Calculated properties

hybrid DFT (HSE06) predicts that the yttrium lead germanide YPbGe (space group Pm, No. 6) has a formation energy referenced to the Cmcm phases of YGe2 and YPb2 of 74.99 meV/atom.